Ba2CuInS4 (P21) by DFT-r2SCAN → formation energy -1.51 eV/atom
Mg3TaO5 (P1) by DFT-r2SCAN → formation energy -2.92 eV/atom